Calculated properties

a-HfO2 (6.7 OH/nm²), reaction O-H* + ZrCl4 → O-ZrCl3* + HCl at a full inhibitor layer of butanethiol (bound by BuSH + OH* → C4H9S* + H2O; 3.3 per nm²), 1.19 nm² cell, gas at 10 Pa; transition-state theory on r²SCAN+rVV10 (remark: not checked against measurements; from a constrained structure, not a true saddle; one patch of a glass that a learned potential made; with estimated vibrations); Arrhenius activation energy of the reaction from the adsorbed state at 250 °C 0.80 eV; base-10 logarithm of the Arrhenius A factor for reaction from the adsorbed precursor state in s⁻¹ at 250 °C 13.1; log10 of the rate constant from the adsorbed state in s⁻¹ at 250 °C 5.4; log10 of the fraction of impinging molecules that react at 250 °C 0.0